Calculations on Mn2Fe2PdNi3 (Pmmm) with MACE-MPA-0 (machine-learned potential) yield an arithmetic mean of the Voigt and Reuss shear moduli of 81.10 GPa and an E_VRH of 206.6 GPa.
With DFT-PBE, we obtain for PdNiGe2 (Pmn2_1) (+3.6% biaxial (001) strain at constant perpendicular cell length) an electronic density of states near the Fermi level (within about 0.2 eV) of 0.333 states/eV per atom, a total energy per atom referenced to zero strain of 31.34 meV/atom and an average in-plane normal stress (+ tensile, − compressive) of 8.389 GPa.
Calculations on Ti2ReMoS8 (P3m1) with PBE+D3(BJ) yield an electronic density of states near the Fermi level (within about 0.4 eV) of 0.336 states/eV per atom and a maximum local spin moment of 0.417 Bohr magnetons.
With PBE+D3(BJ), we obtain for Ca2Hg3Sn (R-3m) a formation enthalpy of -0.41 eV/atom.
Calculations on LaTiO2S (P4/mmm) with AM05 yield an electronic density of states near the Fermi level (within about 0.2 eV) of 0.375 states/eV per atom.
With PET-OMat-S (machine-learned potential), we obtain for SrCa6Cd (P4/mmm) (-0.8% biaxial strain in the (001) plane) (remark: doubtful: it relaxed to a cell whose proportions differ from the given one's by over 8%) a total energy per atom referenced to zero strain of 0.205 meV/atom and an average in-plane normal stress (+ tensile, − compressive) of -0.104 GPa.
Calculations on HfSnSi2O8 (I-4m2) with LAK yield a V/N of 10.7 A^3/atom.
Calculations on ordered Sc0.5Ga0.5N (R-3m) (uniaxial ε_[11-20] = +3%, ε⊥ = 0) with DFT-PBEsol yield a hole conductivity effective mass (directional harmonic mean) of 0.587 mₑ, a total energy per atom referenced to zero strain of 11.23 meV/atom and a tension-positive uniaxial stress of 11.51 GPa.
With PET-OMAD-S (machine-learned potential), we obtain for Na4CdTl3 (P-4m2) (-3% biaxial strain in the (100) plane) a V/N of 24.0 A^3/atom.
Calculations on ordered In0.5Al0.5N (P3m1) (under uniaxial strain of -1% in the [0001] direction) with WC yield a V/N of 12.8 A^3/atom.
Calculations on MgMnSe2 (Cm) ((001) plane strained biaxially by +1.5%) with DFT-PBE yield a distance from selenium to the furthest atom in its first coordination sphere of 2.620 Å and an out-of-plane strain ε⊥ for the (001) orientation of -1.817 %.
Calculations on ordered Ge0.25Si0.75 (Pm) (-4.5% biaxial (001) strain at constant perpendicular cell length) with DFT-PBE (remark: doubtful) yield a total energy per atom referenced to zero strain of 63.09 meV/atom.
With PET-OMat-S (machine-learned potential), we obtain for Ni3ZnO4 (Pm-3n) a V/N of 9.9 A^3/atom.
With GFN1-xTB (tight binding), we obtain for rutile TiO2 (under uniaxial strain of +1% in the [100] direction) a total energy per atom referenced to zero strain of 0.392 meV/atom and a tension-positive uniaxial stress of 1.361 GPa.
Calculations on HfWS5 (I4mm) (under an applied pressure of 1 GPa) with WC yield an electronic density of states near the Fermi level (within about 0.2 eV) of 0.469 states/eV per atom.
Calculations on Ni2AgCu3 (Pm) with PET-OMat-S (machine-learned potential) yield an arithmetic mean of the Voigt and Reuss shear moduli of 54.78 GPa, an E_VRH of 146.4 GPa, a Poisson's ratio νH in the Hill approximation of 0.337, a longitudinal wave speed cL in a polycrystal of 4.893 km s⁻¹, a transverse wave speed cT in a polycrystalline solid of 2.429 km s⁻¹ and a Debye temperature from elastic wave velocities of 350.7 K.
With rSCAN, we obtain for Co2NiMn (I4/mmm) (lattice fixed to that of Co2NiAl) an electronic density of states near the Fermi level (within about 0.2 eV) of 0.769 states/eV per atom, a mean carrier speed at the Fermi energy of 2.899 10⁵ m/s, an electron spin polarization in an energy window around EF of -62.42 % and a maximum local spin moment of 3.617 Bohr magnetons.
With PBE+D3(BJ), we obtain for WTiMo2Te8 (Pm) a formation enthalpy of -0.28 eV/atom.
Calculations on ordered ZnS0.8Te0.2 (I-4m2) ((001) plane strained biaxially by -1.5%) with DFT (LDA) yield an out-of-plane strain ε⊥ for the (001) orientation of 1.858 %.
Calculations on SnMgO2 (P4mm) (at 4 GPa) with PBE+D3(BJ) yield a hole conductivity effective mass (directional harmonic mean) of 0.681 mₑ.
In the lab, unstrained SiC (moissanite, P63mc) shows a density of 3.22 g/cm³ (single crystal). Calculations on SiC (R-3m) (under uniaxial strain of +0.8% in the [11-20] direction) with DFT-PBE yield an a of 3.100 Å, a cell length c of 16.02 Å, a ρ_calc of 2.983 g/cm³, an average distance from each atom to its closest neighbor of 1.762 Å, a minimum distance from C to its nearest neighbors of 1.615 Å and a distance from carbon to the furthest atom in its first coordination sphere of 1.615 Å.
With rSCAN, we obtain for Sr3SO6 (Cmcm) (under an applied pressure of 2 GPa) a conduction-band effective mass of 0.55 mₑ.
Calculations on LaTiNS2 (I2_12_12_1) with MACE-MPA-0 (machine-learned potential) yield a formation enthalpy of -1.62 eV/atom.
With DFT (r2SCAN), we obtain for Sc2In3Al2N7 (R3m) (+0.5% uniaxial strain along [0001]) a hole conductivity effective mass (directional harmonic mean) of 0.607 mₑ, a total energy per atom referenced to zero strain of 0.301 meV/atom and a tension-positive uniaxial stress of 2.055 GPa.